DFT results

Compound; Space group; System; Functional; Result; measured
C2 Mo1 Ta1; P-6; -; PET-MAD-S 1.6 (machine-learned potential); compression modulus 285 GPa; -
D022 VNi3; I4/mmm; -0.8% uniaxial strain along [001]; r2SCAN; average lateral strain 0.280 %; -
Cd1 In1 Li1 Se3; Cm; (001) plane strained biaxially by +2.4%, remaining dimensions unchanged; r2SCAN; "lowest zone-center optical phonon frequency (negative if imaginary) 50.18 cm-1; direction-averaged optical dielectric constant 5.714; orientationally averaged refractive index in the long-wavelength limit 2.390"; -
As3 Sc4 Se1; Cmmm; -; MS0; electronic DOS in a window of about ±0.2 eV centered on the Fermi energy 0.227 states/eV per atom; -
Ga1 In3 S1 Se3; R3m; -; optB86b-vdW; volume per atom 28 Å³ per atom; -
ilmenite-type ZnGeO3; R-3; +1.5% biaxial strain in the (11-20) plane; r2SCAN; "lattice constant c 14.06 Å; density ρ 6.145 g cm⁻³; average nearest-neighbor distance 1.898 Å; d_min(O–first shell) 1.865 Å; longest O bond length in the first coordination shell 2.017 Å; out-of-plane strain ε⊥ for the (11-20) orientation -1.045 %"; ZnGeO3 (ilmenite type, high-pressure phase, R-3): a = 4.957, c = 13.86 Å
GeSi7; I-42m; +3% biaxial strain in the (001) plane; r2SCAN; volume per atom 21 Å³ per atom; -
As1 In3 S3; Cm; [001] axis strained uniaxially by +1.5%; r2SCAN; lowest zone-center optical phonon frequency (negative if imaginary) 34.03 cm-1; -
NaTaF6 (sodium hexafluorotantalate); Fm-3m; -; HSE06; formation energy -3.4 eV per atom; -
Ti2Zn; P-62m; on the lattice of Ti2Al; PBEsol; bulk resistivity × MFP, c direction 13.65 10⁻¹⁶ Ω m²; -
MoP (molybdenum monophosphide); P-6m2; +1.5% equibiaxial strain in (11-20); PET-OMat-S (machine-learned potential); "strain energy per atom 9.521 meV atom⁻¹; avg. in-plane stress (+ = tension) 6.936 GPa"; -
Hf2ZrAl3; Cmmm; -; PBEsol; compression modulus 115 GPa; -
Pb5SnTe6; C2/m; +2.25% biaxial strain in the (100) plane; HSE06; longest Te bond length in the first coordination shell 3.308 Å; -
As2 La2 O2 Pd1 Zn1; P-4m2; [100] axis strained uniaxially by +1.6%; MACE-MPA-0 (machine-learned potential); volume per atom 19 Å³ per atom; -
Al1 Cl1 S1; C2/m; -; rev-vdW-DF2; "lowest zone-center optical phonon frequency (negative if imaginary) 71.50 cm-1; orientation-averaged phonon thermal conductivity at 300 K 3.055 W/mK; mean κ_lat of the monoisotopic crystal at T = 300 K 3.102 W/mK"; -
Al2 Pt3 Sc1; P4/mmm; -; r2SCAN; "density ρ 12.28 g cm⁻³; average nearest-neighbor distance 2.663 Å; cell parameter a 3.068 Å; lattice constant c 9.833 Å; average Pt-site bond length (14 nearest neighbors) 2.901 Å"; -